First-principles data

Zr2PtNi2 (P4/mbm) | r²SCAN | density of electronic states g(E) within roughly 0.4 eV on either side of the Fermi level 0.639 states/eV per atom